formula; system; method; remark; result
As-substituted Si3Ge (P-4m2, 4.17% of the Si sublattice, dopant concentration 1.5×10²¹ cm⁻³); ordered alloy, periodic array of neutral dopants, site beside 2 Si and 2 Ge, at the undoped r2SCAN lattice, site symmetry mm2, no spin-orbit coupling; LAK on r²SCAN geometries; "not checked against measurements; another form is close in energy, and other methods may prefer it"; "v_doped/v_undoped (band velocity at the Fermi surface, supercell folding corrected) 0.96; Bloch spectral weight of the unfolded band at the Fermi level EF 89 %; fraction of the band's weight on arsenic at the Fermi surface 7.8 %; projection of the pristine host band onto the atom the dopant replaces, at the Fermi surface 3.0 %"
B-doped Si3Ge (P-4m2, 3.12% of Ge sites substituted, 3.8×10²⁰ cm⁻³); atomically ordered alloy, neutral dopants on a regular lattice, r2SCAN cell of the dopant-free crystal, SOC off; LAK on r²SCAN geometries; not checked against measurements; "v_doped/v_undoped (band velocity at the Fermi surface, supercell folding corrected) 0.99; Bloch spectral weight of the unfolded band at the Fermi level EF 99 %; fraction of the band's weight on boron at the Fermi surface 1.1 %; projection of the pristine host band onto the atom the dopant replaces, at the Fermi surface 1.1 %"
Sn-doped 4H-SiC (P6₃mc, 1.3×10²¹ cm⁻³, 2.78% of C sites substituted); neutral impurity under periodic boundary conditions, hexagonal-layer site surrounded by 4 Si, site-symmetry group 3m, cell held at the undoped r2SCAN lattice, without spin-orbit coupling; r²SCAN; "not checked against measurements; another form is close in energy, and other methods may prefer it"; "ratio of doped to pristine conduction band velocity where EF would lie with one electron per dopant, corrected for the array's zone folding 0.99; conduction-band spectral weight after unfolding, at the energy one electron per impurity atom would reach 83 %; Sn contribution to the conduction band at the energy reached by filling it with one electron per dopant 4.5 %; replaced-atom character of the undoped conduction band at the energy corresponding to a filling of one electron per dopant 0.7 %"
B-doped Si3Ge (P-4m2, 2.08% of Si sites substituted, 7.5×10²⁰ cm⁻³); ordered alloy, periodic array of neutral dopants, site beside 4 Si, at the undoped r2SCAN lattice, site symmetry -42m, no spin-orbit coupling; LAK on r²SCAN geometries; "not checked against measurements; another form is close in energy, and other methods may prefer it"; "v_doped/v_undoped (band velocity at the Fermi surface, supercell folding corrected) 0.99; Bloch spectral weight of the unfolded band at the Fermi level EF 99 %; fraction of the band's weight on boron at the Fermi surface 2.0 %; projection of the pristine host band onto the atom the dopant replaces, at the Fermi surface 1.3 %"